DFT results

RhNi$_3$ (#194), (0001)-oriented surface, 4.1 Å film by DFT (PBEsol) → E$_{vac}$ − E$_F$ 5.18 eV
Co$_2$NiSi$_3$, (11$\bar{2}$0)-cut slab, about 8 Å thick ({110} on the underlying cubic axes), with Pd for the outermost Co by r2SCAN-L → E$_{vac}$ − E$_F$ 4.68 eV
MgTiAu$_4$ (#123), (101)-oriented surface, 12.7 Å film by DFT (PBEsol) → E$_{vac}$ − E$_F$ 4.74 eV
MgRh$_2$Al (#123), (110)-oriented surface, 8.5 Å film by DFT (PBEsol) → E$_{vac}$ − E$_F$ 4.50 eV
TbAgTe$_2$ (#113), (100)-oriented surface, 3.5 Å film by DFT (PBEsol) (remark: not the ground state) → E$_{vac}$ − E$_F$ 5.00 eV
Zr$_5$C$_4$N (#71), (010)-oriented surface, 9.3 Å film by HSE06 hybrid DFT → E$_{vac}$ − E$_F$ 3.44 eV
TiV$_2$Ir (#40), (110)-oriented surface, 7.8 Å film by r2SCAN+SOC → E$_{vac}$ − E$_F$ 4.06 eV
CuTiGe (Pnma), (010) surface, 9.5 Å film by r2SCAN meta-GGA → E$_{vac}$ − E$_F$ 4.44 eV
CrIrNi, (010)-cut slab, about 8 Å thick (on the ordered crystal's own axes) by DFT-LDA → E$_{vac}$ − E$_F$ 5.36 eV
La$_2$SnO, (001)-cut slab, about 9 Å thick (on the ordered crystal's own axes), with Y for the outermost La by HSE06 hybrid DFT (remark: doubtful) → E$_{vac}$ − E$_F$ 3.82 eV
Be2Zr (P6/mmm), (10-11) surface, 9.2 Å film by r2SCAN meta-GGA (remark: doubtful: the cells may differ in a second way, such as a distortion that only some of them made, so their differences needn't come from the stated change) → E$_{vac}$ − E$_F$ 3.57 eV
Mg$_8$La, (110)-cut slab, about 14 Å thick ({100} on the underlying cubic axes) by BEEF-vdW → E$_{vac}$ − E$_F$ 3.57 eV
BaAgZn$_2$ (#160), (11$\bar{2}$0)-oriented surface, 11.2 Å film by DFT (PBEsol) → E$_{vac}$ − E$_F$ 3.19 eV
LuVO$_3$ perovskite, (001)-oriented surface, 5.1 Å film by WC → E$_{vac}$ − E$_F$ 3.42 eV
Sr2AgAl (P21/m), (010) surface, 9.3 Å film by r2SCAN+D3(BJ)-ATM → E$_{vac}$ − E$_F$ 2.82 eV
Ba2P (Fd-3m), (001) surface, 13.1 Å film by PBEsol+D3(BJ)-ATM → E$_{vac}$ − E$_F$ 2.33 eV
Sc$_2$ZrIn (#139), (100)-oriented surface, 10.9 Å film by DFT (PBEsol) → E$_{vac}$ − E$_F$ 3.52 eV
CaCo$_2$Si$_2$, (100)-cut slab, about 10 Å thick, with Zn for the outermost Co by HISS → E$_{vac}$ − E$_F$ 4.43 eV
Ta$_5$W$_4$Zn, (101)-cut slab, about 13 Å thick ({510} on the underlying cubic axes) by HISS → E$_{vac}$ − E$_F$ 3.96 eV
LaMnRuP$_2$ (#119), (100)-oriented surface, 4.0 Å film by r2SCAN meta-GGA → E$_{vac}$ − E$_F$ 3.69 eV
MgNi$_5$, (010)-cut slab, about 11 Å thick, with Pt for the outermost Ni by HSE06 hybrid DFT (remark: doubtful) → E$_{vac}$ − E$_F$ 5.22 eV
Na$_2$TaVSe$_4$ (#187), (11$\bar{2}$0)-oriented surface, 3.5 Å film by r2SCAN+D3(BJ)-ATM → E$_{vac}$ − E$_F$ 4.18 eV
Au$_4$Ag$_4$Sn (#139), (110)-oriented surface, 12.6 Å film by HSE12s → E$_{vac}$ − E$_F$ 4.47 eV
MoCo$_3$Al$_2$ (#123), (101)-oriented surface, 7.9 Å film by BLYP → E$_{vac}$ − E$_F$ 3.52 eV